Simulation summary

- Fe4CoGe2 (space group R-3m): DFT-r2SCAN spectral extent of optical hyperbolicity 0.00 eV
- Zr<sub>2</sub>PdH<sub>2</sub> (space group I4/mmm): DFT-r2SCAN spectral extent of optical hyperbolicity 0.00 eV